Q: What does hybrid DFT (HSE06) give for gamma-tin(IV) nitride?
A: The electron effective mass m* is 0.14 m_e.

Q: What does HSE06+D3(BJ) give for CaSn₂S₅ (space group No. 59)?
A: The electron effective mass m* is 0.32 m_e.

Q: What does TM give for Cs3IrH6 (space group Fm-3m)?
A: The electron effective mass m* is 0.53 m_e.

Task: estimate the SOGGA result for As₂OSe₂ (space group No. 12).
Answer: electron effective mass m* 0.43 m_e

Q: What does DFT-PBEsol give for ordered Sr₀.₅Ca₀.₅S (space group No. 141) (remark: doubtful)?
A: The electron effective mass m* is 0.40 m_e.

Q: What does DFT (LDA) give for ordered Sn₀.₃₇₅Ge₀.₆₂₅Se (space group No. 8)?
A: The electron effective mass m* is 0.28 m_e.

Q: What does r2SCAN+rVV10 give for a two-dimensional (2D) nanosheet of La₂GeI₂ (space group No. 164) (3 ML)?
A: The electron effective mass m* is 0.30 m_e.

Q: What does DFT (r2SCAN) give for Li₄Ba₄Bi₃Sb (space group No. 107) (remark: doubtful)?
A: The electron effective mass m* is 0.57 m_e.

Task: estimate the v2-sregTM result for ordered Hf₁.₇₅Ti₁.₂₅N₄ (space group No. 6) (remark: doubtful).
Answer: electron effective mass m* 1.25 m_e

Q: What does DFT-PBEsol give for Li₃PSO₃ (space group No. 8)?
A: The electron effective mass m* is 0.64 m_e.

Q: What does mBEEF give for LiLa2TaO6 (space group R-3) (remark: doubtful)?
A: The electron effective mass m* is 2.41 m_e.

Task: estimate the DFT-PBEsol result for Te2SeSO8 (space group Cm).
Answer: electron effective mass m* 0.51 m_e

Q: What does hybrid DFT (HSE06) give for ordered GaP₀.₂As₀.₆Sb₀.₂ (space group No. 44)?
A: The electron effective mass m* is 0.07 m_e.

Q: What does DFT-PBEsol give for LiCdInSe₃ (space group No. 8)?
A: The electron effective mass m* is 0.14 m_e.

Task: estimate the vdW-DF-cx result for SrCa2Mg3O6 (space group C2/m).
Answer: electron effective mass m* 0.35 m_e

Q: What does WC give for ordered OsSi₀.₅Ge₀.₅ (space group No. 4) (remark: doubtful)?
A: The electron effective mass m* is 1.38 m_e.

Q: What does DFT (LDA) give for RbMgAgTe2 (space group I-4m2)?
A: The electron effective mass m* is 0.15 m_e.

Task: estimate the BLYP result for ordered Cd₀.₇₅Zn₀.₂₅S (space group No. 8).
Answer: electron effective mass m* 0.14 m_e

Q: What does DFT (r2SCAN) give for Sn₂BO₃Br (space group No. 150)?
A: The electron effective mass m* is 0.80 m_e.

Q: What does vdW-DF-C09 give for CsVCl6 (space group C2/m) (remark: doubtful: it relaxed to a cell whose proportions differ from the given one's by over 8%)?
A: The electron effective mass m* is 0.73 m_e.

Q: What does DFT (r2SCAN) give for ordered In₀.₆Al₀.₂Ga₀.₂P₀.₄As₀.₆ (space group No. 6)?
A: The electron effective mass m* is 0.08 m_e.

Task: estimate the DFT-PBEsol result for Ca₂NbN₃ (space group No. 15).
Answer: electron effective mass m* 0.49 m_e

Task: estimate the GLLB-SC result for YScC₃N₆ (space group No. 8).
Answer: electron effective mass m* 1.06 m_e

Q: What does r2SCAN+D3(BJ) give for Ca2HFBrCl (space group I212121)?
A: The electron effective mass m* is 0.66 m_e.